DFT results

C2CdPt [No. 129], at 15 gigapascals | PBE | mean density of states in a window of roughly ±0.2 eV centred on EF 0.072 states/eV per atom